Q: What does r²SCAN give for trigonal Cu1 S3 Y2 [P-3m1]?
A: The volume is 20 Å³/atom.

Task: estimate the MACE-MPA-0 (machine-learned potential) result for tetragonal Hf2 O5 Sc2 Se2 [I4/mmm].
Answer: volume 16 Å³/atom

Task: estimate the r²SCAN result for rhombohedral ordered Sr0.5Ba0.5Se0.5Te0.5 [R3m].
Answer: volume 37 Å³/atom

Q: What does r2SCAN+rVV10 give for tetragonal ordered Zr0.5Ti0.5NiGe2 [P4mm]?
A: The volume is 15 Å³/atom.

Task: estimate the HSE06 result for SrAgSi3 [I4mm] (-1.2% biaxial strain in the (110) plane).
Answer: volume 19 Å³/atom

Task: estimate the r²SCAN result for Mg5S4Te [I-4m2].
Answer: volume 25 Å³/atom

Task: estimate the LDA result for Si5C [Imm2] (at 6 GPa).
Answer: volume 15 Å³/atom

Task: estimate the PBEsol result for tetragonal Ca1 Pb2 Sn1 Te4 [P4/mmm] ((001) in-plane biaxial strain of +1.2%).
Answer: volume 33 Å³/atom